Calculated properties

MgAgAs-type PdErSb / DFT (r2SCAN) / ρ_calc: 9.48 g/cm³ / formation energy ΔEcp relative to the most competing phases: -164 meV/atom
LiCl (space group F-43m) / r2SCAN+rVV10 / E_form: -2.10 eV per atom [expt.: LiCl (Fm-3m): formation enthalpy -408.27 kJ/mol (powder, 298.15 K, solution calorimetry)]
Cu₃AgLa₄O₄Se₄(112) surface (space group P4̄2m) / DFT (r2SCAN) / surface energy γ: 0.61 J/m^2
Sr16LaZr7O32 (space group P-1) / r2SCAN0 (remark: the magnetic order is undecided) / largest atomic magnetic moment: 0.46 μ_B / volume magnetization μ0M: 0.01 T
Bi2Zn3B7N7 (space group P3) / DFT (r2SCAN) / E_form: -0.91 eV per atom
Ni2RuPt (space group P4/mmm), interstitial H / DFT (r2SCAN) / binding energy of a single interstitial H atom: -0.21 eV / relaxation volume of one H interstitial: -1.6 Å3 / net cell magnetic moment change ΔM for one added H atom: -2.83 μ_B / loss of net moment upon insertion of a single hydrogen atom: 2.83 μ_B
Nb₁₀Ta₁₅CsTe₆Se₄ (space group P4) / a learned potential, on a structure that the potential relaxed and DFT didn't / equilibrium volume V0 from ML force field relaxation only (no DFT relaxation): 23.57 Å3/atom / MLIP formation energy (MLIP-relaxed structure, no DFT relaxation): -0.390 eV per atom / MLIP energy above competing phases (MLIP-relaxed structure, no DFT relaxation): 39 meV/atom
ReCl3 (space group R-3m) / r2SCAN+rVV10 / E_form: -0.92 eV per atom [expt.: formation enthalpy -0.684 eV/atom (298 K)]
Zr₅Ge₃ (space group P6₃/mcm) / DFT (r2SCAN) / ρ_calc: 7.04 g/cm³ / formation energy ΔEcp relative to the most competing phases: -12 meV/atom / atomisation energy per atom: 5.89 eV per atom / density of states at the Fermi level: 0.42 per eV per atom [expt.: density 7.29 g/cm³ (Mn5Si3 type, x-ray density)]
Ba₃Si₂O₇ (space group R3̄c) / hybrid DFT (HSE06) / theoretical band-gap energy: 3.66 eV
MgS₂O₇ (space group Pa3̄) / DFT (r2SCAN) / ion-clamped dielectric constant (r²SCAN): 2.23
Be₁₃MgSr₇As₁₄ (space group P3) / DFT (r2SCAN) / B0: 68 GPa
AlCo₄Fe₆Mn (space group Pmma) / DFT (r2SCAN) / ρ_calc: 7.66 g/cm³ / formation energy ΔEcp relative to the most competing phases: 14 meV/atom / atomisation energy per atom: 4.69 eV per atom / density of states at the Fermi level: 0.29 per eV per atom
B3 BeSe / r2SCAN+rVV10 / magnetic moment: 0.00 μB per atom
Mo₁₆Mg₈O₃₁N (space group P1) / r2SCAN+U / E_form: -2.18 eV per atom
Ti₃B₄O₁₂ (space group R3̄) / r2SCAN+rVV10 / magnetic moment: 0.00 μB per atom